DFT results

vdW-DF3-opt1 predicts that TlSiS3 [P-31m] (+1.5% biaxial strain in the (0001) plane) has an energy difference ΔE with respect to the unstrained lattice of 3.449 meV per atom and a mean biaxial stress (tension positive) of 1.694 GPa.
SevenNet-0 (machine-learned potential) gives Al2CaO4 [P2_1/m, monoclinic] (biaxial ε∥ = -0.8%, (001) plane) an energy difference ΔE with respect to the unstrained lattice of 1.476 meV per atom and a mean biaxial stress (tension positive) of -2.795 GPa.
HSE gives ZnSiAs2 [R3m, rhombohedral] (+2% biaxial (11-20) strain at constant perpendicular cell length) an energy difference ΔE with respect to the unstrained lattice of 8.224 meV per atom and a mean biaxial stress (tension positive) of 2.832 GPa.
PET-OMAD-S+D3(BJ) (machine-learned potential) predicts that ordered W0.25Mo0.75Se2 [P-6m2, hexagonal] (+1.5% axial strain along [11-20] at fixed cross-section) has an energy difference ΔE with respect to the unstrained lattice of 2.522 meV per atom and a uniaxial stress (+ tensile, − compressive) of 2.836 GPa.
HSE gives AlGaNP [P3m1, trigonal] (-0.75% [11-20] uniaxial strain) an energy difference ΔE with respect to the unstrained lattice of 0.444 meV per atom and a uniaxial stress (+ tensile, − compressive) of -1.004 GPa.
TPSS gives SiC [C2/m, monoclinic] (-3.6% [100] uniaxial strain) an energy difference ΔE with respect to the unstrained lattice of 18.30 meV per atom and a uniaxial stress (+ tensile, − compressive) of -14.89 GPa.
WC gives wurtzite CdSe [P6_3mc, hexagonal] (-0.75% [11-20] uniaxial strain) an energy difference ΔE with respect to the unstrained lattice of 0.198 meV per atom and a uniaxial stress (+ tensile, − compressive) of -0.300 GPa.
r²SCAN predicts that ordered Sn0.125Ge0.25Si0.625 [Pmm2, orthorhombic] (biaxial ε∥ = -2.4%, (100) plane) has an energy difference ΔE with respect to the unstrained lattice of 15.51 meV per atom and a mean biaxial stress (tension positive) of -4.666 GPa.
GGA-PBEsol predicts that CdAuCsSe2 [Cmme, orthorhombic] (biaxial ε∥ = +1.5%, (001) plane) has an energy difference ΔE with respect to the unstrained lattice of 0.951 meV per atom and a mean biaxial stress (tension positive) of 0.329 GPa.
r²SCAN predicts that ordered Sc0.25Ga0.5Al0.25N [P-42m, tetragonal] (biaxial ε∥ = -2.4%, (100) plane) has an energy difference ΔE with respect to the unstrained lattice of 9.968 meV per atom and a mean biaxial stress (tension positive) of -5.691 GPa.
MEAM (force field) predicts that AlN [F-43m, cubic] (biaxial ε∥ = -1.5%, (001) plane) has an energy difference ΔE with respect to the unstrained lattice of 2.992 meV per atom and a mean biaxial stress (tension positive) of -3.184 GPa.
MACE-MPA-0 (machine-learned potential) predicts that Bi2TmO4Br [P4/mmm, tetragonal] (biaxial ε∥ = +1.5%, (001) plane) has an energy difference ΔE with respect to the unstrained lattice of 5.342 meV per atom and a mean biaxial stress (tension positive) of 3.212 GPa.